Calculated properties

Task: estimate the CCSD(T)//ωB97X-D3(BJ) result for the gas-phase ion-pair formation e⁻ + InMe2Et → InMeEt⁺ + CH3⁻ + e⁻ (remark: not checked against measurements).
Answer: thermochemical threshold energy at 0 K 8.42 eV

Task: estimate the ωB97M-V//ωB97X-D3(BJ) result for the gas-phase dissociative electron attachment e⁻ + InMeF(dmp) → InMeF + dmp⁻ (dmp: 3-dimethylaminopropyl) (remark: not checked against measurements).
Answer: thermochemical threshold energy at 0 K 3.35 eV

Q: What does r2SCAN-D4//ωB97X-D3(BJ) give for electron-impact dissociative attachment of BeBr₂ gas forming BeBr and Br⁻ (remark: not checked against measurements)?
A: The thermochemical threshold energy at 0 K is 1.41 eV.

Q: What does PBE0-D3(BJ)//ωB97X-D3(BJ) give for SnH₂⁻ formation from gaseous SnH₂(NH₃) by electron-induced dipolar dissociation with loss of NH₃⁺ (remark: not checked against measurements)?
A: The thermochemical threshold energy at 0 K is 9.63 eV.

Q: What does r2SCAN-D4//ωB97X-D3(BJ) give for gas-phase CO⁺ formation via e⁻ + CoBr(CO) → CoBr + CO⁺ + 2e⁻ (remark: not checked against measurements; the double hybrid and the other functionals disagree)?
A: The thermochemical threshold energy at 0 K is 16.10 eV.

Q: What does r2SCAN-D4//ωB97X-D3(BJ) give for the gas-phase dissociative ionization e⁻ + Zr(MeCp)Me(OMe) → Zr(MeCp)Me⁺ + OCH3 + 2 e⁻ (remark: not checked against measurements)?
A: The thermochemical threshold energy at 0 K is 10.55 eV.

Q: What does ωB97M-V//ωB97X-D3(BJ) give for the gas-phase dissociative ionization e⁻ + SiMe3(dmp) → SiMe3 + dmp⁺ (rearranged) + 2 e⁻ (dmp: 3-dimethylaminopropyl) (remark: not checked against measurements)?
A: The thermochemical threshold energy at 0 K is 8.83 eV.

Q: What does B2GP-PLYP-D3(BJ)//ωB97X-D3(BJ) give for the gas-phase ion-pair formation e⁻ + Ru(C6H6)(cod) → Ru(C6H6)⁻ + cod⁺ + e⁻ (cod: 1,5-cyclooctadiene) (remark: not checked against measurements)?
A: The thermochemical threshold energy at 0 K is 12.21 eV.

Task: estimate the CCSD(T)//ωB97X-D3(BJ) result for the electron-induced heterolytic cleavage InCl₃(PH₃) → InCl₂(PH₃)⁺ + Cl⁻ in the gas phase (remark: not checked against measurements).
Answer: thermochemical threshold energy at 0 K 7.40 eV

Q: What does B2GP-PLYP-D3(BJ)//ωB97X-D3(BJ) give for the gas-phase dissociative ionization e⁻ + Nb(NMe2)2 → Nb(NMe2)⁺ + NMe2 + 2 e⁻ (remark: not checked against measurements)?
A: The thermochemical threshold energy at 0 K is 9.65 eV.

Task: estimate the ωB97M-V//ωB97X-D3(BJ) result for the gas-phase dissociative electron attachment e⁻ + Cu(OAc)2 → Cu(OAc)⁻ (rearranged) + OAc (remark: not checked against measurements).
Answer: thermochemical threshold energy at 0 K 2.59 eV

Task: estimate the ωB97M-V//ωB97X-D3(BJ) result for the gas-phase ion-pair formation e⁻ + CoCl2(AsH3) → CoCl2⁻ + AsH3⁺ + e⁻ (remark: not checked against measurements).
Answer: thermochemical threshold energy at 0 K 7.68 eV

Task: estimate the PBE0-D3(BJ)//ωB97X-D3(BJ) result for electron-impact cracking of RuBr(CO)₃ gas to Ru(CO)₃⁺ + Br + 2e⁻ (remark: not checked against measurements).
Answer: thermochemical threshold energy at 0 K 10.53 eV

Task: estimate the CCSD(T)//ωB97X-D3(BJ) result for the gas-phase ion-pair formation e⁻ + PH2(vinyl) → PH2⁻ + C2H3⁺ + e⁻ (remark: not checked against measurements).
Answer: thermochemical threshold energy at 0 K 10.81 eV

Q: What does B2GP-PLYP-D3(BJ)//ωB97X-D3(BJ) give for the gas-phase DI process e⁻ + Co(CO)₂(NO)(OH₂) → 2e⁻ + Co(CO)₂(NO)⁺ + H₂O (remark: not checked against measurements)?
A: The thermochemical threshold energy at 0 K is 7.86 eV.

Q: What does ωB97M-V//ωB97X-D3(BJ) give for the gas-phase DI process e⁻ + Co(SiH₃)(CO)₂ → 2e⁻ + Co(SiH₃)(CO)⁺ + CO (remark: not checked against measurements; a ground state's spin is unsure; spin-contaminated)?
A: The thermochemical threshold energy at 0 K is 8.29 eV.